Simulation summary

SevenNet-0 (machine-learned potential) predicts that Ge3PdPt3Si (Pm, no. 6) has a formation energy of -0.53 eV per atom.